First-principles data

When a Cl atom (bonded to Al; accepting an H bond from O) of intact adsorbed AlCl on α-cristobalite SiO2(101) with 4.9 single silanols per nm² (coverage 0.61 per nm²) is calculated with PBEsol ΔSCF on r2SCAN+rVV10 geometries (remark: not checked against measurements; at best metastable, as a reacted form is lower), the core-level Cl 2p3/2 binding-energy shift (relative to Cl bonded to Al in gaseous aluminium monochloride) is -1.32 eV. When a Cl atom (bonded to Mo; accepting an H bond from O) of intact adsorbed MoO2Cl2 on amorphous HfO2 with 6.7 OH per nm² (coverage 0.84 per nm²) is calculated with PBEsol ΔSCF on r2SCAN+rVV10 geometries (remark: not checked against measurements; one small patch, and a learned potential made the glass), the Cl 2p3/2 BE shift (reference: Cl attached to Mo in MoO2Cl2 vapor) is -3.39 eV. When a Cl atom (bonded to As, and to Cu of the surface) of intact adsorbed AsCl3 on uncovered (111) face of copper (adsorption density 1.14 nm⁻²) is calculated with PBEsol ΔSCF on r2SCAN+rVV10 geometries (remark: not checked against measurements; at best metastable, as a reacted form is lower), the Cl 2p3/2 core-level shift (CLS) from Cl bound to As in gas-phase AsCl3 after conversion to the vacuum scale by adding the adsorbate-free surface's work function is -2.72 eV. When a Cl atom (bonded to Al; accepting 2 H bonds from O) of intact adsorbed AlCl on surface-hydroxylated (0001) α-Al2O3 (areal density of bridging OH = 15.3 nm⁻²) (adsorption density 0.73 nm⁻²) is calculated with HSE06 ΔSCF on r2SCAN+rVV10 geometries (remark: not checked against measurements; partly dissociated, with a bond stretched by over 18%), the core-level Cl 2p3/2 binding-energy shift (relative to Cl bonded to Al in gaseous aluminium monochloride) is -3.87 eV. When a Cl atom (in Cl5Si2; bonded to Si; one of 5 alike) of reacted Si2Cl6 (split into Cl5Si2 (on O) and Cl (on Ga)) on a-InGaZnO4 (6.9 OH/nm²) (adsorption density 0.86 nm⁻²) is calculated with HSE06 ΔSCF on r2SCAN+rVV10 geometries (remark: not checked against measurements; one small patch, and a learned potential made the glass; the surface is metastable, as it has a lower form; other products may be lower), the Cl 2p3/2 BE shift (reference: Cl attached to Si in Si2Cl6 vapor) is -1.39 eV. When a Cl atom (bonded to Al, and to Ru of the surface; one of 2 alike) of intact adsorbed AlCl3 on uncovered (0001) face of ruthenium (adsorption density 0.99 nm⁻²) is calculated with RPBE ΔSCF on r2SCAN+rVV10 geometries (remark: not checked against measurements; at best metastable, as a reacted form is lower), the Cl 2p3/2 core-level shift (CLS) from Cl bound to Al in gas-phase AlCl3 after conversion to the vacuum scale by adding the adsorbate-free surface's work function is -2.82 eV. We ran HSE06 ΔSCF on r2SCAN+rVV10 geometries on a Cl atom (in ClF, which has no bond to the surface; bonded to F) of reacted ClF3 (split into ClF (with no bond to the surface) and 2 × F (on Si)) on Si(111):H with a single H on every topmost Si atom (adsorption density 0.87 nm⁻²) (remark: not checked against measurements; other products may be lower; less sure, as electrons probably drifted into a level that the hole pulls down; a charge-transfer final state, so the main line may lie higher) and found that its Cl 2p3/2 chemical shift referenced to the chlorine atom bonded to 3 F in the free ClF3 molecule is -8.31 eV. We ran r2SCAN ΔSCF on r2SCAN+rVV10 geometries on a Cl atom (in Cl2HSi; bonded to Si, and to Zr of the surface) of reacted SiHCl3 (split into Cl2HSi (on O and Zr) and Cl (on Zr)) on hydroxylated monoclinic ZrO2(-111), with 4.5 bridging OH per nm² (coverage 0.75 per nm²) (remark: not checked against measurements; other products may be lower) and found that its Cl 2p3/2 BE shift (reference: Cl attached to Si in SiHCl3 vapor) is -2.79 eV, its Cl 2p3/2 CLS in the initial-state approximation, relative to Cl bonded to Si in isolated SiHCl3 molecules is -1.18 eV and its screening contribution to the Cl 2p3/2 binding energy shift with respect to Cl bound to Si in gaseous SiHCl3 is -1.61 eV. We ran PBEsol ΔSCF on r2SCAN+rVV10 geometries on a Cl atom (bonded to Zr, and to 2 Ni of the surface) of intact adsorbed ZrCl4 on clean NiSi(010) (Pnma setting, b the shortest axis) (adsorption density 0.89 nm⁻²) (remark: not checked against measurements; the thin slab distorts; the surface is metastable, as it has a lower form; a bond of the surface opens) and found that its Cl 2p3/2 core-level shift (CLS) from Cl bound to Zr in gas-phase ZrCl4 after conversion to the vacuum scale by adding the adsorbate-free surface's work function is -1.99 eV. When a Cl atom (bonded to Ti; one of 2 alike) of intact adsorbed TiCl4 on Ir(111)-(2×2) with 0.25 ML of O in fcc sites (adsorption density 0.98 nm⁻²) is calculated with RPBE ΔSCF on r2SCAN+rVV10 geometries (remark: not checked against measurements), the Cl 2p3/2 core-level shift (CLS) from Cl bound to Ti in gas-phase TiCl4 after conversion to the vacuum scale by adding the adsorbate-free surface's work function is -2.80 eV. We ran r2SCAN ΔSCF on r2SCAN+rVV10 geometries on a Cl atom (in Cl3W; bonded to W, and to 2 Mo of the surface; Cl-W 2.44 Å, Cl-surface Mo 2.60 to 2.65 Å) of the adsorbed product of the step WCl4* → WCl3* + Cl* (earlier: WCl5 dissociates at its bond to Cl) on uncovered (110) face of molybdenum (adsorption density 0.89 nm⁻²) (remark: not checked against measurements; the product may have lower forms) and found that its Cl 2p3/2 core-level shift (CLS) from Cl bound to H in gas-phase HCl after conversion to the vacuum scale by adding the adsorbate-free surface's work function is -3.07 eV, its initial-state component of the Cl 2p3/2 binding energy shift with respect to Cl bound to H in gaseous HCl, vacuum-referenced by adding the adsorbate-free surface's work function is 1.25 eV and its final-state effect on the Cl 2p3/2 core-electron binding energy shift from Cl bonded to H in gaseous HCl, with energy scales aligned by adding the adsorbate-free surface's work function is -4.32 eV.